Simulation summary

When As2TeSe2 (space group C2/m) is calculated with r2SCAN meta-GGA, the lowest antisite pair formation energy is 0.71 eV.
We ran r2SCAN meta-GGA on Cu₄YSi₃ (space group P4/mmm, No. 123) and found that its lowest antisite pair formation energy is 1.22 eV.
We ran r2SCAN meta-GGA on In₂HgCu₂S₅ (space group Cm, No. 8) and found that its lowest antisite pair formation energy is 0.07 eV.
When Mn2FeAl3 (space group P4/mmm) is calculated with r2SCAN meta-GGA, the lowest antisite pair formation energy is 0.31 eV.
We ran r2SCAN meta-GGA on Nb3Al3C (space group Fd-3m) and found that its lowest antisite pair formation energy is 2.15 eV.
When BiRuTe (space group P21/c) is calculated with r2SCAN+rVV10, the lowest antisite pair formation energy is 0.19 eV.
When CuCaSr (space group Cmcm, No. 63) is calculated with r2SCAN+rVV10, the lowest antisite pair formation energy is 0.16 eV.
We ran r2SCAN+rVV10 on LaCrSb3 (space group Pbcm) (remark: another defect is cheaper) and found that its lowest antisite pair formation energy is 2.73 eV.
When NaMnAs (space group P4/nmm) is calculated with r2SCAN meta-GGA, the lowest antisite pair formation energy is 2.31 eV.
When A15 W₃Si is calculated with r2SCAN meta-GGA, the lowest antisite pair formation energy is 2.05 eV.
When LiZnN (space group F-43m) is calculated with r2SCAN meta-GGA, the lowest antisite pair formation energy is 0.84 eV.
We ran r2SCAN meta-GGA on SrLi₃P₂ (space group C2/m, No. 12) and found that its lowest antisite pair formation energy is 2.40 eV.
When Al₅Ag₅Ba₂ (space group Amm2, No. 38) is calculated with r2SCAN meta-GGA, the lowest antisite pair formation energy is 0.00 eV.
When HgSn3SbP (space group P21/m) is calculated with r2SCAN+rVV10, the lowest antisite pair formation energy is 0.27 eV.
We ran r2SCAN meta-GGA on Ti2MnCo5B2 (space group P4/mbm) and found that its lowest antisite pair formation energy is 0.40 eV.
When Fe5Ge (space group C2/m) (elements: metals) is calculated with r2SCAN meta-GGA, the lowest antisite pair formation energy is 0.46 eV.
We ran r2SCAN meta-GGA on Co₂YB₂ (space group I4/mmm, No. 139) (elements: metals) and found that its lowest antisite pair formation energy is 3.56 eV.
We ran r2SCAN meta-GGA on TaZrN (space group P4/nmm, No. 129) and found that its lowest antisite pair formation energy is 2.22 eV.
We ran r2SCAN meta-GGA on SnGa₂MgN₄ (space group I4̄, No. 82) (elements: metals) and found that its lowest antisite pair formation energy is 0.35 eV.
We ran r2SCAN meta-GGA on CsCdAuS2 (space group Cmme) and found that its lowest antisite pair formation energy is 0.90 eV.
We ran r2SCAN meta-GGA on A15 Mo3Pt (space group Pm-3n) and found that its lowest antisite pair formation energy is 0.60 eV.
When D03 Mn₃Si is calculated with r2SCAN meta-GGA, the lowest antisite pair formation energy is 1.42 eV.
When Heusler AlNbNi₂ is calculated with r2SCAN meta-GGA, the lowest antisite pair formation energy is 1.35 eV.
We ran r2SCAN meta-GGA on In₄HgAs₄Se (space group R3m, No. 160) and found that its lowest antisite pair formation energy is 0.04 eV.
We ran r2SCAN+rVV10 on LiNaS (space group P4/nmm, No. 129) (elements: metals) and found that its lowest antisite pair formation energy is 1.01 eV.
When Y3GaTe2 (space group I4/mmm) (elements: metals) is calculated with r2SCAN meta-GGA, the lowest antisite pair formation energy is -0.02 eV.
We ran r2SCAN meta-GGA on Heusler SnFeRu₂ and found that its lowest antisite pair formation energy is 1.09 eV.
When In₃AsSe₆ (space group P1̄, No. 2) is calculated with r2SCAN+rVV10, the lowest antisite pair formation energy is 0.24 eV.
We ran r2SCAN meta-GGA on AgZr₃N (space group Cmcm, No. 63) (elements: metals) and found that its lowest antisite pair formation energy is 2.89 eV.
We ran r2SCAN meta-GGA on RuMnAs₄ (space group P2/m, No. 10) and found that its lowest antisite pair formation energy is -0.35 eV.
When Sc₂GeSe (space group I4₁/amd, No. 141) (elements: metals) is calculated with r2SCAN meta-GGA (remark: another defect is cheaper), the lowest antisite pair formation energy is 7.91 eV.
When Ni₅Fe₇ (space group Cmmm, No. 65) is calculated with r2SCAN meta-GGA, the lowest antisite pair formation energy is -0.06 eV.